Computed values

## rutile TiO2, technetium substituting for titanium (Tc_Ti), charge +1, spin 1, about C2 symmetry, nucleus: Ti with 6 O at 1.91 to 2.07 Å, 3.63 Å from the atom with the most spin, mean of 2 alike
PBEsol on HSE06 geometries results
remark: not checked against measurements
⁴⁷Ti quadrupolar coupling constant: -20.0 MHz

## monoclinic HfO2, magnesium substituting for hafnium adjacent to hydrogen at an interstitial site (Mg_Hf–H_i), total magnetization (μB): 0 for q = +1, 1 for q = 0
HISS results
remark: one charge is never the lowest (negative U)
offset ΔQ of the potential energy curve minima for charge states +1 and 0: 4.62 amu^½ Å
maximum atomic displacement between charge states +1 and 0: 0.72 Å

## clean (001) face of ZrO2 in the monoclinic phase, etch step *ZrF3 + HF(g) → *ZrF3-F + H (on 1 F) (HF splitting its H-F bond; once the site has reacted with 3 HF), computational cell spanning 1.07 nm² in the surface plane
HSE06-D3(BJ)//r2SCAN+rVV10 results
remark: not checked against measurements; the surface is metastable, as it has a lower form
activation barrier relative to the adsorbed reactants: 0.78 eV
transition-state energy relative to the separated reactants: 0.14 eV

## a-In-Ga-O (cation ratio In:Ga = 2:1), Ga atom (bonded to 4 O; to 5 O without the defect; 2.30 Å from the defect) at an O vacancy holding one H (charge +1; as H on metal; the missing O was bonded to 2 In and 2 Ga; nearest metals Ga at 1.8 Å, In at 2.2 Å, Ga at 2.3 Å, In at 2.4 Å and Ga at 3.4 Å)
r²SCAN results
remark: such values missed their lab check; a learned potential made the glass; the structure isn't a minimum in HSE06
⁷¹Ga quadrupole coupling C_Q (eQV_zz/h): 37.0 MHz
asymmetry parameter of the nuclear quadrupole interaction: 0.19